Simulation summary

With r2SCAN, we obtain for a neutral P vacancy in CaAgP (P6̄2m, No. 189) (Wyckoff 1a, (x, y, z) = (0, 0, 0), P-rich chemical potentials) a unrelaxed formation energy of 2.69 eV and a change of net moment of 0.0 μB. With r2SCAN, we obtain for a neutral In vacancy in ordered In₁.₅Ga₀.₅O₃ (Ia3̄, No. 206) (under indium-rich conditions) a unrelaxed formation energy of 9.89 eV and a change of net moment of 1 μB. With r2SCAN, we obtain for a neutral La vacancy in La2SiO5 (C2/c) (site 8f at 0.15 0.12 0.83, La-rich) a unrelaxed formation energy of 15.81 eV and a change of net moment of 1 μB. Calculations on a neutral Mg vacancy in Sc₄MgPd₅ (P4/mmm, No. 123) (under magnesium-rich conditions) with r2SCAN yield a unrelaxed formation energy of 2.06 eV and a change of net moment of 0.0 μB.